First-principles data

| formula | symmetry | functional | result | measured |
|---|---|---|---|---|
| monoclinic SnClI | C2/m | r2SCAN+rVV10 | density 4.449 g cm⁻³; mean nearest-neighbour (NN) spacing 2.771 Å; Sn–neighbour distance averaged over the 7 closest atoms 3.187 Å | - |
| monoclinic BaSrZnB2O6 | Cm | r2SCAN | density 5.079 g cm⁻³; mean nearest-neighbour (NN) spacing 1.671 Å; lattice parameter a 9.397 Å; b lattice parameter 5.174 Å; c-axis length 6.172 Å; conventional unit cell angle β 117.3 deg | - |
| Pb3ZnS3Te | Pm | r2SCAN | density 5.856 g cm⁻³; mean nearest-neighbour (NN) spacing 2.586 Å; lattice parameter a 6.410 Å; b lattice parameter 4.457 Å; c-axis length 9.055 Å; conventional unit cell angle β 93.48 deg | - |
| orthorhombic SnPb2SiO8 | Immm | r2SCAN | density 7.986 g cm⁻³; mean nearest-neighbour (NN) spacing 1.918 Å; lattice parameter a 6.304 Å; b lattice parameter 6.734 Å; c-axis length 6.752 Å; mean bond length between the Pb site and its 6 nearest neighbours 2.155 Å | - |
| monoclinic Ba5SrO2S4 | C2/m | HSE06 | density 4.674 g cm⁻³; mean nearest-neighbour (NN) spacing 2.939 Å; lattice parameter a 22.33 Å; b lattice parameter 4.254 Å; c-axis length 7.408 Å; conventional unit cell angle β 109.3 deg | - |
| trigonal Mg3Cu3S4Te2 | P3m1 | r2SCAN | density 3.982 g cm⁻³; mean nearest-neighbour (NN) spacing 2.392 Å; lattice parameter a 3.902 Å; c-axis length 20.46 Å; mean bond length between the Cu site and its 4 nearest neighbours 2.347 Å | - |
| orthorhombic Hf2ZrNbN4 | Pmmm | r2SCAN | density 10.78 g cm⁻³; mean nearest-neighbour (NN) spacing 2.246 Å; lattice parameter a 3.191 Å; b lattice parameter 4.514 Å; c-axis length 6.384 Å; mean bond length between the Nb site and its 6 nearest neighbours 2.258 Å | - |
| orthorhombic Zr4PdAg | Cmmm | r2SCAN | density 7.759 g cm⁻³; mean nearest-neighbour (NN) spacing 2.964 Å; lattice parameter a 4.592 Å; b lattice parameter 11.73 Å; c-axis length 4.602 Å; mean bond length between the Ag site and its 12 nearest neighbours 3.061 Å | - |
| orthorhombic Au3In | Pmm2 | r2SCAN | density 15.66 g cm⁻³; mean nearest-neighbour (NN) spacing 2.870 Å; lattice parameter a 3.462 Å; b lattice parameter 4.525 Å; c-axis length 4.777 Å; mean bond length between the In site and its 12 nearest neighbours 3.010 Å | - |
| orthorhombic Ga5As2Sb3 | Imm2 | r2SCAN | density 5.455 g cm⁻³; mean nearest-neighbour (NN) spacing 2.529 Å; lattice parameter a 4.213 Å; b lattice parameter 21.07 Å; c-axis length 5.925 Å; mean bond length between the Ga site and its 4 nearest neighbours 2.578 Å | - |
| orthorhombic HgI | Cmme | rVV10 | density 7.230 g cm⁻³; mean nearest-neighbour (NN) spacing 2.992 Å; lattice parameter a 5.741 Å; b lattice parameter 6.897 Å; c-axis length 7.598 Å; mean bond length between the Hg site and its 6 nearest neighbours 3.144 Å | HgI (moschelite, I4/mmm): density = 7.75 g/cm³ (X-ray density from cell) |
| monoclinic TiZrMoSi6 | P2 | r2SCAN | density 5.108 g cm⁻³; mean nearest-neighbour (NN) spacing 2.554 Å; lattice parameter a 4.768 Å; b lattice parameter 6.592 Å; c-axis length 4.783 Å; conventional unit cell angle β 119.2 deg | - |